PbFCl-type ZrOS / r2SCAN+rVV10 / formation energy -2.84 eV per atom